Computed values

With HSE06, we obtain for the (100) surface of Y3PSb2 in I4/mmm (8.4 Å film) a calculated band gap Eg of 0.00 eV. With HSE06, we obtain for the (100) surface of La2AlSi in P2_1/m (11.7 Å film) a calculated band gap Eg of 0.00 eV. Calculations on CaCuIn in P-62m with r²SCAN-L yield a calculated band gap Eg of 0.00 eV. With HSE06, we obtain for BaSnCuSe3 in P21/m (remark: doubtful: the cells may differ in a second way, such as a distortion that only some of them made, so their differences needn't come from the stated change) a calculated band gap Eg of 0.00 eV. With HSE06, we obtain for Ag3Au in Pmmn a calculated band gap Eg of 0.00 eV. With HSE06, we obtain for Hf2ZrNbN4 in I-4m2 a calculated band gap Eg of 0.00 eV. With OFR2, we obtain for V2Rh2In in I4/mmm a calculated band gap Eg of 0.00 eV. With HSE06, we obtain for Ta8Au in C2/m a calculated band gap Eg of 0.00 eV.